Simulation summary

wz-AlN with a cation-site Gd concentration of 33.3%, film orientation (0001), +1% biaxial strain, Al32Gd16N48 simulation cell, one quasi-random structure | DFT-PBEsol (remark: not checked against measurements) | ε⊥(0) relative to c at fixed strain 11.48 | static dielectric constant parallel to c at constant strain, ε∥^S 15.14
wurtzite AlN with 4.17% Ca and 4.17% Ge on the cation sublattice, zero stress, one Al44Ca2Ge2N48 special quasirandom structure (SQS) | r²SCAN+rVV10 | ε⊥(0) relative to c at fixed strain 8.04 | static dielectric constant parallel to c at constant strain, ε∥^S 9.48
B4 Ga0.75Sc0.25N with 4.17% cation deficiency and 4.17% nitrogen deficiency in the form of charge-compensating vacancies, zero stress, one Ga34Sc12N46 special quasirandom structure (SQS) | DFT-HSE06 (remark: not checked against measurements) | ε⊥(0) relative to c at fixed strain 10.95 | static dielectric constant parallel to c at constant strain, ε∥^S 12.86
wurtzite Al0.75Sc0.25N with Y on 16.7% of the cation sites, (0001) film at -1% biaxial strain, one quasi-random Al28Sc12Y8N48 cell | r²SCAN+rVV10 (remark: not checked against measurements) | ε⊥(0) relative to c at fixed strain 10.22 | static dielectric constant parallel to c at constant strain, ε∥^S 13.70
wurtzite GaN with B on 25% of the cation sites, stress-free, one quasi-random Ga36B12N48 cell | DFT-PBEsol (remark: not checked against measurements) | ε⊥(0) relative to c at fixed strain 10.30 | static dielectric constant parallel to c at constant strain, ε∥^S 12.60
AlN (wurtzite, overall cation-site occupancy: Mg 25%, Hf 25%, dopants only in every other basal plane), unstrained Al24Mg12Hf12N48 supercell | DFT-r2SCAN | ε⊥(0) relative to c at fixed strain 9.74 | static dielectric constant parallel to c at constant strain, ε∥^S 11.67
wurtzite ZnO with 50% Mg on the cation sublattice, the Mg atoms occupying only every other basal plane, unstrained Zn24Mg24O48 supercell | r²SCAN+rVV10 (remark: not checked against measurements) | ε⊥(0) relative to c at fixed strain 6.89 | static dielectric constant parallel to c at constant strain, ε∥^S 7.51
wurtzite Al0.67Sc0.33N with Ca on 2.08% of the cation sites and Si on 2.08% of the cation sites, stress-free, one quasi-random Al30Sc16SiCaN48 cell | DFT-HSE06 | ε⊥(0) relative to c at fixed strain 9.35 | static dielectric constant parallel to c at constant strain, ε∥^S 12.85
wz-Al0.83Sc0.17N with a cation-site Lu concentration of 16.7%, zero stress, one Al32Sc8Lu8N48 special quasirandom structure (SQS) | r²SCAN+rVV10 | ε⊥(0) relative to c at fixed strain 9.43 | static dielectric constant parallel to c at constant strain, ε∥^S 12.37
wz-GaN with a cation-site Y concentration of 16.7%, film orientation (0001), +2% biaxial strain, Ga40Y8N48 simulation cell, one quasi-random structure | r²SCAN+rVV10 (remark: not checked against measurements) | ε⊥(0) relative to c at fixed strain 11.22 | static dielectric constant parallel to c at constant strain, ε∥^S 13.33
wurtzite Al0.67Sc0.33N with Ga on 16.7% of the cation sites, (0001) film at +1% biaxial strain, one quasi-random Al24Sc16Ga8N48 cell | r²SCAN+rVV10 (remark: not checked against measurements) | ε⊥(0) relative to c at fixed strain 9.89 | static dielectric constant parallel to c at constant strain, ε∥^S 13.94
wurtzite GaN with Ca on 8.33% of the cation sites and Si on 8.33% of the cation sites, stress-free, one quasi-random Ga40Ca4Si4N48 cell | DFT-HSE06 (remark: not checked against measurements) | ε⊥(0) relative to c at fixed strain 9.80 | static dielectric constant parallel to c at constant strain, ε∥^S 10.72
wurtzite Al0.83Sc0.17N with Y on 16.7% of the cation sites, stress-free, one quasi-random Al32Sc8Y8N48 cell | DFT-r2SCAN | ε⊥(0) relative to c at fixed strain 10.06 | static dielectric constant parallel to c at constant strain, ε∥^S 13.01
wurtzite AlN with 4.17% In and 4.17% La on the cation sublattice, zero stress, one Al44In2La2N48 special quasirandom structure (SQS) | DFT (LDA) | ε⊥(0) relative to c at fixed strain 9.09 | static dielectric constant parallel to c at constant strain, ε∥^S 10.71
wz-Al0.67Sc0.33N with a cation-site B concentration of 12.5%, zero stress, one Al26Sc16B6N48 special quasirandom structure (SQS) | r²SCAN+rVV10 | ε⊥(0) relative to c at fixed strain 10.58 | static dielectric constant parallel to c at constant strain, ε∥^S 16.50
wurtzite GaN with 8.33% Zn and 8.33% Zr on the cation sublattice, zero stress, one Ga40Zn4Zr4N48 special quasirandom structure (SQS) | DFT-PBEsol (remark: not checked against measurements) | ε⊥(0) relative to c at fixed strain 11.05 | static dielectric constant parallel to c at constant strain, ε∥^S 13.79
B4 Al0.83Sc0.17N with 2.08% cation deficiency and 2.08% nitrogen deficiency in the form of charge-compensating vacancies, zero stress, one Al39Sc8N47 special quasirandom structure (SQS) | r²SCAN+rVV10 | ε⊥(0) relative to c at fixed strain 8.86 | static dielectric constant parallel to c at constant strain, ε∥^S 11.48
wurtzite AlN with 12.5% Ga and 12.5% Gd on the cation sublattice, zero stress, one Al36Ga6Gd6N48 special quasirandom structure (SQS) | r²SCAN+rVV10 | ε⊥(0) relative to c at fixed strain 9.28 | static dielectric constant parallel to c at constant strain, ε∥^S 10.93
wz-Al0.67Sc0.33N with a cation-site Y concentration of 4.17%, zero stress, one Al30Sc16Y2N48 special quasirandom structure (SQS) | DFT-HSE06 | ε⊥(0) relative to c at fixed strain 9.53 | static dielectric constant parallel to c at constant strain, ε∥^S 13.42
O-substituted wurtzite AlN (anion-site fraction 6.25%) with compensating cation vacancies (cation-site fraction 2.08%), epitaxial (0001) film, in-plane biaxial strain of 0%, Al47N45O3 supercell | DFT (LDA) (remark: not checked against measurements) | ε⊥(0) relative to c at fixed strain 7.85 | static dielectric constant parallel to c at constant strain, ε∥^S 9.63
wz-Al0.67Sc0.33N with a cation-site Ga concentration of 16.7%, zero stress, one Al24Sc16Ga8N48 special quasirandom structure (SQS) | DFT-r2SCAN | ε⊥(0) relative to c at fixed strain 9.78 | static dielectric constant parallel to c at constant strain, ε∥^S 13.03
hafnium-doped wurtzite AlN (12.5% of the cation sites) with 4.17% compensating cation vacancies, zero stress, one Al40Hf6N48 special quasirandom structure (SQS) | DFT-PBEsol | ε⊥(0) relative to c at fixed strain 9.05 | static dielectric constant parallel to c at constant strain, ε∥^S 14.00
wurtzite ZnO with Mg on 33.3% of the cation sites, (0001) film at -2% biaxial strain, one quasi-random Zn32Mg16O48 cell | DFT-r2SCAN (remark: not checked against measurements) | ε⊥(0) relative to c at fixed strain 7.11 | static dielectric constant parallel to c at constant strain, ε∥^S 7.84
wurtzite AlN with 8.33% Mg and 8.33% Sn on the cation sublattice, zero stress, one Al40Mg4Sn4N48 special quasirandom structure (SQS) | r²SCAN+rVV10 | ε⊥(0) relative to c at fixed strain 8.21 | static dielectric constant parallel to c at constant strain, ε∥^S 9.93
ZnO (wurtzite, [V_O] = 6.25% of O sites, uncompensated), unstrained Zn48O45 supercell | DFT-HSE06 (remark: not checked against measurements) | ε⊥(0) relative to c at fixed strain 9.32 | static dielectric constant parallel to c at constant strain, ε∥^S 10.21
wurtzite AlN with B on 12.5% of the cation sites and La on 12.5% of the cation sites, stress-free, one quasi-random Al36B6La6N48 cell | DFT-HSE06 | ε⊥(0) relative to c at fixed strain 12.24 | static dielectric constant parallel to c at constant strain, ε∥^S 13.49
wurtzite ZnO with Mg on 58.3% of the cation sites, stress-free, one quasi-random Mg28Zn20O48 cell | DFT-PBEsol (remark: not checked against measurements) | ε⊥(0) relative to c at fixed strain 6.98 | static dielectric constant parallel to c at constant strain, ε∥^S 8.17
wz-AlN with a cation-site Ga concentration of 16.7%, zero stress, one Al40Ga8N48 special quasirandom structure (SQS) | DFT-r2SCAN | ε⊥(0) relative to c at fixed strain 8.06 | static dielectric constant parallel to c at constant strain, ε∥^S 9.35
wz-Al0.75Sc0.25N with a cation-site Ga concentration of 50%, zero stress, one Ga24Sc12Al12N48 special quasirandom structure (SQS) | DFT-HSE06 | ε⊥(0) relative to c at fixed strain 9.66 | static dielectric constant parallel to c at constant strain, ε∥^S 11.92
wurtzite AlN with Mg on 4.17% of the cation sites and Hf on 4.17% of the cation sites, stress-free, one quasi-random Al44Mg2Hf2N48 cell | DFT-PBEsol | ε⊥(0) relative to c at fixed strain 8.52 | static dielectric constant parallel to c at constant strain, ε∥^S 10.45
wurtzite AlN with Sc on 16.7% of the cation sites, stress-free, one quasi-random Al40Sc8N48 cell | DFT-HSE06 | ε⊥(0) relative to c at fixed strain 8.50 | static dielectric constant parallel to c at constant strain, ε∥^S 10.86
wurtzite AlN with In on 16.7% of the cation sites, (0001) film at +2% biaxial strain, one quasi-random Al40In8N48 cell | DFT-PBEsol (remark: not checked against measurements) | ε⊥(0) relative to c at fixed strain 9.38 | static dielectric constant parallel to c at constant strain, ε∥^S 10.93